The removal of one surface atom as WO(g) on W(110) + 21.2 O/nm² (adsorbed on the bare surface) (0.85 nm² cell) was studied in rev-vdW-DF2//r²SCAN+rVV10 (remark: not checked against measurements; a rebuilt layer, which a real surface needn't reach; an upper bound; this coverage is unstable against its neighbours, or a lower structure was missed), where its energy of removal at the most favourable site found, using surface ligands where any are needed equals 7.89 eV.
Within rev-vdW-DF2, the reaction SiCl* → Cl* + Si* on Ni/Si-terminated NiSi(010) (axes b < a < c) (remark: the saddle is mainly another motion than the bond's breaking) is found to have a breaking Si-Cl bond distance at the TS of 2.17 Å, a ν_imag of the transition state (magnitude, slab frozen) of 52 cm^-1, a net adsorbate charge at the transition state from Bader analysis of -0.01 e and a zero-point energy contribution to the forward activation barrier of -0.01 eV.
A Mg–H defect pair (Mg_Al–Hᵢ) in alpha-Al₂O₃ (R-3c) (charge 0, C1 symmetry, local vibrational mode: the highest of 3, mainly a stretch of O-H) was studied in r²SCAN, where its fraction of the mode's kinetic energy localized on the defect's H atom equals 0.94, its fraction of the mode's kinetic energy on one O atom 1.00 Å from the defect H atom equals 0.06 and its tilt of the defect H atom's oscillation direction away from the c-axis equals 39 deg.
Within CCSD(T)//PBE0-D3(BJ), the gas-phase reaction Ta(vinyl)F4 → TaF4 + vinyl (remark: not checked against measurements) is found to have a DH_298 (bond dissociation enthalpy) of 327.5 kJ mol⁻¹.
An As-for-Zr substitution in monoclinic HfO₄Zr (P2₁) (an ordered alloy) was studied in HSE, where its shortest As–O bond length, q = +1 equals 1.80 Å, its magnitude of the As displacement from its lattice site for defect charge +1 equals 0.28 Å, its shortest As–O bond length, q = -1 equals 1.83 Å and its magnitude of the As displacement from its lattice site for defect charge -1 equals 0.40 Å.
Within rev-vdW-DF2, Ru adatom formation via Ru(CH₃C(CH₂)C(CH₂)CH₂)* → Ru* + CH₃C(CH₂)C(CH₂)CH₂* on the Al-terminated (100) face of RuAl (remark: this method missed its lab check; DFT didn't follow the whole path) is found to have an energy barrier for the surface reaction from the adsorbed initial state of 1.47 eV.
TaF₅ + HN(CH₃)₂ → Ta(N(CH₃)₂)F₄ + HF (protonolysis, gas phase) was studied in transition-state theory with Eckart tunneling on CCSD(T)//ωB97X-D3(BJ) (remark: the same calculation in ωB97M-V missed its lab check on rates; the pair may be trapped as a complex; its basis overbinds saddles with such heavy atoms, so the barrier is probably too low), where its log₁₀ of the rate coefficient in cm³ molecule⁻¹ s⁻¹ at 100 °C in the high-pressure limit equals -18.2, its log₁₀ of the rate coefficient in cm³ molecule⁻¹ s⁻¹ at 200 °C in the high-pressure limit equals -17.2, its log₁₀ of the rate coefficient in cm³ molecule⁻¹ s⁻¹ at 300 °C in the high-pressure limit equals -16.5 and its log₁₀ of the rate coefficient in cm³ molecule⁻¹ s⁻¹ at 400 °C in the high-pressure limit equals -15.9.
Within r²SCAN with spin–orbit coupling, tetragonal Ag₂Y (I4/mmm) (r2SCAN structure) is found to have a ρλ along the a axis at constant λ of 16.1 ×10⁻¹⁶ Ω m², a ρλ along the c axis at constant λ of 17.7 ×10⁻¹⁶ Ω m² and a resistivity times electron mean free path (same λ for all states, from the directional mean of the conductivity) of 16.6 ×10⁻¹⁶ Ω m².